Computed values

formula, space group, case, method, remark, result
YHfCoNi, Pmc2_1, -, PW91, doubtful: it includes the strain energy of another functional's geometry, enthalpy of formation -0.34 eV atom⁻¹
MgAlPO5, P21/c, +3.38% shear strain between [010] and [001], PBEsol, -, E_strained − E_unstrained 1.998 meV atom⁻¹; shear stress 1.498 GPa
Ruddlesden-Popper Sr2ZrO4, -, +0.5% uniaxial strain along [110], r2SCAN, -, average lateral strain -0.145 %
GeSiC2, P-6m2, "+1.5% biaxial strain in the (0001) plane, other dimensions held", LDA, -, E_strained − E_unstrained 13.32 meV atom⁻¹; direction-averaged in-plane stress σip (positive for tension) 9.670 GPa
NaLiClBr, R3m, at 1.5 GPa, MACE-MPA-0 (machine-learned potential), -, volume 20.9 Å^3/atom
K2PO3F (potassium monofluorophosphate), Pnma, +2.4% uniaxial strain along [100], PBEsol, doubtful, hole effective mass (harmonic mean over directions) 3.751 m₀
Ta2WMo2, C2/m, -, EAM (force field), -, volume 16.5 Å^3/atom
GeSi5C5Sn, R3, +2% biaxial strain in the (0001) plane, HSE06@PBE, -, calculated Eg^dir 2.710 eV